DFT results

crystal, space group, case, theory, remark, result
RbZn(HSeO₃)₂Cl, P2/c, "Cl self-interstitial (Clᵢ), in the growth environment that most promotes this defect", r2SCAN with HSE06 band edges, -, formation energy with Fermi level at valence band top (charge +1) 0.79 eV; formation energy with Fermi level at valence band top (charge 0) 2.57 eV; formation energy with Fermi level at valence band top (charge -1) 4.39 eV
Ag₂Al₂TeS₃, C2, "Al vacancy defect (Vac_Al), in the growth environment that most promotes this defect", r2SCAN with HSE06 band edges, -, formation energy with Fermi level at valence band top (charge -3) 7.34 eV
YOF (yttrium oxide fluoride), P2₁/c, "C substituting for O (C_O), in the growth environment that most promotes this defect", r2SCAN with HSE06 band edges, further charges may be stable, formation energy with Fermi level at valence band top (charge +4) -6.54 eV; formation energy with Fermi level at valence band top (charge +3) -3.91 eV; formation energy with Fermi level at valence band top (charge +2) -1.83 eV; formation energy with Fermi level at valence band top (charge +1) 0.95 eV; formation energy with Fermi level at valence band top (charge 0) 4.01 eV; formation energy with Fermi level at valence band top (charge -1) 7.61 eV
orthorhombic Sb2Se3, Pnma, "O on Se's site, site 4c at 0.21 0.25 0.31, in the growth that favours it most", r2SCAN+rVV10 with HSE06 band edges, further charges may be stable, formation energy with Fermi level at valence band top (charge +2) 1.13 eV; formation energy with Fermi level at valence band top (charge 0) 0.71 eV; formation energy with Fermi level at valence band top (charge -2) 3.28 eV